When interstitial B in zinc-blende Si0.5Ge0.5 [F-43m] (chemically ordered alloy, total spin moment of 0 μ_B in the +1 charge state and 1 μ_B in the 0 charge state, with the +1 state in a metastable geometry) is calculated with HISS + one-dimensional multiphonon theory with HSE06 coupling (remark: one charge is never the lowest (negative U); from an extrapolated curve; such values missed their lab check badly, and real capture can be far faster), the direct NMP hole capture cross section, 300 K, charge state 0 is 5.8e-19 cm².
When the reaction Si(CH3)(OC(CH3)(CHC(CH3)(O)))* → acac* + SiCH3* on Mo(110) (acac: acetylacetonate) is calculated with harmonic transition-state theory on RPBE//rev-vdW-DF2, the base-10 logarithm of the forward reaction rate constant in s⁻¹ at 200 °C is 12.8, the base-10 logarithm of the forward reaction rate constant in s⁻¹ at 300 °C is 12.8, the base-10 logarithm of the forward reaction rate constant in s⁻¹ at 400 °C is 12.8 and the log10 of the backward rate constant in site⁻¹ s⁻¹ at 300 °C and unit coverages is 3.7.